DFT results

Task: estimate the GGA-PBEsol result for the band of the bend of OH bonded to Si (the higher in wavenumber of 2 such; one mode per cell) at the reacting site after the step O-HfCl3* + N2H4 → O-HfCl2(NHNH2)* + HCl (earlier: HfCl4 binds at O-H and loses Cl as HCl) on (101) surface of α-cristobalite SiO2 with 4.9 Q³ silanols/nm² (in-plane cell area of 1.6 nm²) (remark: such values missed their lab check in r2SCAN+rVV10; the product may have lower forms).
Answer: harmonic vibrational wavenumber ν̃ 1101 cm^-1